DFT results

Pt<sub>8</sub>Ba<sub>4</sub>AsP<sub>3</sub> (C222, no. 21) by r²SCAN → volume 26.5 Å^3/atom
Au<sub>4</sub>GeO<sub>4</sub> (P4<sub>2</sub>/n, no. 86) by r²SCAN → volume 15.8 Å^3/atom
SnIn (Pmmn, no. 59) by r²SCAN+SOC (remark: doubtful: it relaxed to a cell whose proportions differ from the given one's by over 8%) → volume 26.9 Å^3/atom
Al<sub>4</sub>Cu<sub>6</sub>NiCo (C2/m, no. 12) by GGA-PBEsol → volume 12.4 Å^3/atom
InTlYRbI<sub>6</sub> (R3, no. 146) by LDA → volume 42.6 Å^3/atom
AlCo<sub>3</sub> (Fm-3m, no. 225) by GGA-PBEsol → volume 11.0 Å^3/atom
SnMgCs<sub>2</sub> (Cmcm, no. 63) by GGA-PBEsol → volume 45.5 Å^3/atom
MgSrGe (Pnma, no. 62) by GGA-PBEsol → volume 25.1 Å^3/atom
GaIn<sub>3</sub>N<sub>2</sub>As<sub>2</sub> (Cm, no. 8) by PET-OMAD-S+D3(BJ) (machine-learned potential) → volume 19.2 Å^3/atom
Na<sub>2</sub>K<sub>3</sub>I<sub>5</sub> (Immm, no. 71) by r²SCAN+D3(BJ)-ATM → volume 39.2 Å^3/atom
HfAgAu3 (Amm2) by SOGGA → volume 17.4 Å^3/atom
W2CoPt (I4/mmm) by r²SCAN → volume 14.1 Å^3/atom